First-principles data

Within DFT (PBEsol), a (100)-oriented surface of D022 VPt3 (3.8 Å thick) is found to have a N(E) within ~0.2 eV of EF of 1.267 states/eV per atom, a DOS spin polarization near EF of 20.06 % and a maximum spin magnetic moment on a single atom of 0.510 μB. ZrTiNb2N4 (#156) was studied in r2SCAN+D3(BJ)-ATM, where its N(E) within ~0.2 eV of EF equals 0.330 states/eV per atom. The (100) surface of CaRh2Al2 (P4/nmm) (8.5 Å film) was studied in r2SCAN+rVV10 (remark: doubtful), where its N(E) within ~0.2 eV of EF equals 0.431 states/eV per atom. Within DFT-LDA, a (0001)-oriented film of Pt2Cu (about 13 Å thick, with gold in place of the outermost platinum) is found to have a N(E) within ~0.2 eV of EF of 0.525 states/eV per atom. HfTa3Si2 (#42) was studied in AM05, where its N(E) within ~0.2 eV of EF equals 0.567 states/eV per atom. Within BLYP, a (100)-oriented surface of SrMg2Ag4 (#139) (3.6 Å thick) (remark: doubtful) is found to have a N(E) within ~0.2 eV of EF of 0.513 states/eV per atom. MnPd4 (#87) was studied in vdW-DF-C09 (remark: not the ground state), where its N(E) within ~0.2 eV of EF equals 1.072 states/eV per atom, its DOS spin polarization near EF equals 20.60 % and its maximum spin magnetic moment on a single atom equals 4.035 μB. A (001)-oriented surface of Zr6NbRh5 (#71) (6.9 Å thick) was studied in r2SCAN meta-GGA, where its N(E) within ~0.2 eV of EF equals 0.903 states/eV per atom.